With r2SCAN+rVV10, we obtain for the reaction H2O(g) + CH3* → OH* + CH4(g) (exchange with a surface group; the molecule's H atom bonds to the surface group's C atom, and the rest of the molecule stays on the surface) at a surface In atom on otherwise bare InN(10-10) (H adsorbed on a neighbouring N atom, 1.61 nm² slab cell) a H-C distance at the transition state (a bond that the reaction forms) of 1.34 Å, a O-H distance at the transition state (a bond that the reaction breaks) of 1.33 Å, a In-C distance at the transition state (a bond that the reaction breaks) of 2.39 Å and a lower bound on the transition state's imaginary frequency of 1122 cm-1.